Simulation summary

According to r2SCAN, the (100) surface of YTe2 [P4/nmm] (15.3 Å film) (remark: doubtful) has a density of states within about 0.2 eV of the Fermi energy of 0.278 states/eV per atom. According to PBEsol, a neutral Sn vacancy defect in CaIrSn [P31m] (27 atoms per supercell, pure elements as reference) has an E_form of 2.71 eV. According to r2SCAN+rVV10+SOC, a substitutional Al impurity at the Sn site in zeta-Cu10Sn3 [P63/m] (1 in every 6 substituted) (remark: doubtful) has a density of states within about 0.4 eV of the Fermi energy of 0.213 states/eV per atom. According to PBEsol, Zr4Co3Rh3Ni6 [Fmmm] has a magnetization M of 0.23 μB per atom.